Crystal & Symmetry & System & Functional & Remark & ΔE$_{f}$ [eV atom⁻¹] \\
\hline
MgGaAlO$_{4}$ & R3m, No. 160 & - & DFT (PBEsol) & - & -2.53 \\
NaLuPoTe & R3m, No. 160 & 1 + 1 superlattice & DFT (r2SCAN) & - & -1.36 \\
Cs$_{2}$Ag$_{2}$TiS$_{4}$ & C222, No. 21 & - & rSCAN & - & -1.18 \\
ZrHfSn & P4/nmm, No. 129 & - & hybrid DFT (HSE06) & doubtful: it includes the strain energy of another functional's geometry & -0.45 \\
PtRuNi$_{2}$Si$_{2}$ & P4mm, No. 99 & - & RPA@r2SCAN & - & -0.47 \\
RbLiTeI$_{6}$ & P312, No. 149 & - & DFT (PBEsol) & - & -0.86 \\
B$_{6}$NP$_{5}$ & Pmm2, No. 25 & - & DFT-LDA & doubtful: it includes the strain energy of another functional's geometry & -0.42 \\
ScRhGa$_{5}$ & P4/mmm, No. 123 & - & DFT (PBEsol) & - & -0.59 \\
Al$_{2}$At$_{3}$ & I4$_{1}$/amd, No. 141 & - & hybrid DFT (HSE06) & doubtful & -0.18 \\
SrCd$_{2}$O$_{3}$ & P-3m1, No. 164 & - & optPBE-vdW & - & -1.79 \\
W$_{3}$Ir$_{5}$ & Amm2, No. 38 & - & hybrid DFT (HSE06) & - & -0.37 \\
Ti$_{2}$MoAlN$_{2}$ & Imm2, No. 44 & - & DFT (PBEsol) & - & -0.93 \\